PW91 gives the (111) surface of strontiofluorite (strontium difluoride) (t_film = 6.8 Å) (remark: doubtful: it includes the strain energy of another functional's geometry) a surface energy of 0.34 J/m2. In the lab, it shows a surface energy of 0.356 J/m² (single crystal, (111) face, cleavage).